DFT results

Task: estimate the DFT-PBEsol result for Ca5Au2 (C2/c) (-2.4% uniaxial strain along [010]).
Answer: electronic density of states near the Fermi level (within about 0.4 eV) 0.837 states/eV per atom, strain energy 1.540 meV per atom and longitudinal stress in uniaxial tension (+) or compression (−) -0.599 GPa

Q: What does PBEsol+DMFT give for LaNi₄Ge (Cmmm, orthorhombic)?
A: The long-time d-shell moment in the paramagnet (maximum over sites) is 0.076 μB, the largest instantaneous d-electron local moment is 1.012 μB and the quasiparticle mass renormalization is 1.352.

Q: What does HSE12s give for ordered In₀.₆₂₅Ga₀.₃₇₅Se₀.₈₇₅S₀.₁₂₅ (P3m1, trigonal) (+2.4% biaxial strain in the (0001) plane)?
A: The theoretical energy gap is 0.96 eV.

Task: estimate the DFT (r2SCAN) result for C₄H₁₄F₂CoN₂O₆ (P2₁/c, monoclinic).
Answer: ΔH_f -0.87 eV atom⁻¹